First-principles data

crystal, case, theory, remark, estimated final outward KE of escaped Al2Cl4 following a recoil of 5.005 eV [eV], estimated final outward KE of escaped Al2Cl4 following a recoil of 6.723 eV [eV], estimated final outward KE of escaped Al2Cl4 following a recoil of 7.427 eV [eV]
"initially bare Al(111), then modified (added Cl: 4.8 per nm²)", "recoil ejection of AlCl from the surface, kick along the outward normal to the group fragment of 1 Al and 1 Cl as a whole with ligands that it shared with its neighbours, which has 9 Al-Al and 1 Cl-Al bonds to the surface and whose Al lies 5.60 Å below the highest atom, 0.83 nm² cell at 0 K", r2SCAN molecular dynamics, not checked against measurements, 0.06, 0.89, 1.13